Sr(BH4)2 in Pbcn, #60 by r2SCAN meta-GGA → ⟨q_Bader⟩(Sr) 1.64 e, ⟨q_Bader⟩(B) 1.78 e, ⟨q_Bader⟩(H) -0.65 e
C20H12B2Br2 in P2_1/c, #14 by r²SCAN+rVV10 → splitting of the top two valence bands 0.00 eV
NbRhCu4 in F-43m by r2SCAN meta-GGA → incompressibility 206 GPa
K3NaOs2O8 (potassium sodium osmium oxide) in P-3m1, #164 by r2SCAN meta-GGA → ⟨q_Bader⟩(K) 0.87 e, ⟨q_Bader⟩(Na) 0.90 e, ⟨q_Bader⟩(Os) 2.30 e, ⟨q_Bader⟩(O) -1.02 e
Sr-Mg-Pd-Sn compound Sr2MgPd4Sn3 in P-4m2, #115 by r2SCAN meta-GGA → elastic tensor component C11 104 GPa, elastic tensor component C12 52.6 GPa, elastic tensor component C13 72.2 GPa, elastic tensor component C33 94.6 GPa, elastic tensor component C66 16.0 GPa
LiY2AgS4 (lithium yttrium silver sulfide) in P2/m, #10 by r2SCAN meta-GGA → electron m* (∥ b) 0.53 m₀, m_e* (17° from c*) 0.74 m₀, electron effective mass in a direction tilted 17 degrees from the a axis 1.1 m₀
Au-Zn-Al compound Au6Zn5Al in C2/m, #12 by r2SCAN meta-GGA → DOS(E_F) 0.21 per eV per atom
Sc6BiAs2P3 in C2/m, #12 by r2SCAN meta-GGA → density of states at the Fermi level with spin-orbit coupling 0.15 per eV per atom
Co-Ni compound CoNi7 in P-6m2, #187 by r2SCAN meta-GGA → ⟨q_Bader⟩(Co) 0.21 e, ⟨q_Bader⟩(Ni) -0.03 e
Hf2ZrNiPd3As4 in Pm by r2SCAN meta-GGA → Hf 5d orbital occupancy per atom 3.0, centre of gravity of the occupied Hf 5d states with respect to the Fermi energy -3.28 eV, Zr 4d orbital occupancy per atom 3.1, centre of gravity of the occupied Zr 4d states with respect to the Fermi energy -2.97 eV, Ni 3d orbital occupancy per atom 8.9, centre of gravity of the occupied Ni 3d states with respect to the Fermi energy -2.07 eV
Mg-Zn-Al compound Mg3Zn8Al in R3m, #160 by r2SCAN meta-GGA → calculated band gap 0.00 eV
Ba2PrSbO6 in R-3 by r2SCAN meta-GGA → Ba 5p orbital occupancy per atom 5.9, occupied Ba 5p band center relative to the valence band maximum -10.69 eV, Pr 5d orbital occupancy per atom 1.4, occupied Pr 5d band center relative to the valence band maximum -2.21 eV, Sb 5s orbital occupancy per atom 0.7, occupied Sb 5s band center relative to the valence band maximum -6.91 eV
LaYI5 (lanthanum yttrium iodide) in P2_1/m, #11 by r²SCAN+rVV10 → d_NN(Y–I) 3.09 angstrom, d_NN(La–I) 3.24 angstrom
Ti-Mo compound TiMo5 in C2/m, #12 by r2SCAN meta-GGA → abs. cross section per particle volume (small sphere in water, 400–700 nm) 9.8 μm²/μm³, abs. cross section per particle volume (small sphere in water, 700–1350 nm) 3.5 μm²/μm³
Ba3BiO3Cl3 in Pnma, #62 by r²SCAN+rVV10 → electron mass parallel to the a-axis 2.7 m₀, electron m* (∥ b) 19 m₀, electron effective mass along [001] 27 m₀
Na2Ba2B10O17(OH)2 in C2, #5 by r²SCAN shifted to the HSE06 gap → E_onset (direct absorption, α = 1/μm) 7.53 eV, calculated offset of the absorption onset above the band gap 0.91 eV, E_onset (direct absorption, α = 10/μm) 8.56 eV, linear absorption coefficient (direct transitions, 589 nm) 0.00 per μm, ideal PCE at 0.5 μm absorber thickness (direct transitions only) 0.0 %
Ta5GeB2 in I4/mcm by r2SCAN meta-GGA → ε_1 at 633 nm 3.7, dielectric loss factor ε″ at 633 nm wavelength 21
BeAl2Po4 in I-4, #82 by r²SCAN shifted to the HSE06 gap + spin-orbit coupling → RI at 589 nm (polarization ⊥ c) 3.88, refractive index n_c at 589 nm 3.84
Ru-Rh compound RuRh in P-3m1, #164 by r2SCAN meta-GGA → (ρλ)_max (worst transport axis) 7.77 ×10⁻¹⁶ Ω m²
Ta4W2Ga3C3 (tantalum tungsten gallium carbide) in C2/c, #15 by r2SCAN meta-GGA → ħω_p 4.06 eV, Fermi velocity v_F (rms) 4.90 ×10⁵ m/s, bulk resistivity × electron mean free path 15.6 ×10⁻¹⁶ Ω m², min. plasma freq. 2.51 eV, largest principal plasma frequency 4.73 eV, resistivity–mean free path product along the best axis 11.8 ×10⁻¹⁶ Ω m²
LaCeO2I2 in P4mm, #99 by r²SCAN+rVV10 shifted to the HSE06 gap → RI at 589 nm (polarization ⊥ c) 2.02, refractive index n_c at 589 nm 1.95
Ba4Bi3NiO12 (barium bismuth nickel oxide) in Im-3m, #229 by r²SCAN+U → ⟨q_Bader⟩(Ba) 1.60 e, ⟨q_Bader⟩(Bi) 2.46 e, ⟨q_Bader⟩(Ni) 1.38 e, ⟨q_Bader⟩(O) -1.27 e
Rb3AuI2 (rubidium gold iodide) in Immm, #71 by r²SCAN+rVV10 → volume 46.0 A^3/atom
ZnCrAsO6 in P4_2nm, #102 by r²SCAN+U → electron effective mass 2.90 m₀